Calculated properties

* 3C-SiC (F-43m), H on C's site, neutral, 1 unpaired electron, H relaxed off the site: HSE06 (partly with r²SCAN force constants) + T-matrix and Boltzmann transport (remark: the same calculation in r2SCAN missed its lab check; leaves out scattering by the defect's spin or reorientation; may not be converged in the phonon mesh; from a small supercell, whose images affect the defect strongly) phonon thermal conductivity at 300 K and a defect density of 1 × 10¹⁷ cm⁻³ 538 W/(m K), lattice thermal conductivity κL (300 K, 1e18 defects/cm³) 511 W/(m K), kL (300 K, defect conc. 1e19 cm⁻³) 383 W/(m K), κL at 300 K with 1 × 10²⁰ defects/cm³ 184 W/(m K)